First-principles data

Compound & Functional & Remark & Result \\
\hline
non-crystalline Ge0.17Te0.16S0.67 & r2SCAN+rVV10 & a learned potential made the glass & density 3.134 g/cm³; Young's modulus 12.9 GPa; mean coordination 2.36; mean bond length 2.273 Å; formation energy -0.0868 eV/atom \\
non-crystalline Nb0.17Zr0.17Te0.66O2.085 & r2SCAN with HSE06's shift & a learned potential made the glass & calculated Tauc gap 3.63 eV; refractive index at 633 nm 2.139 \\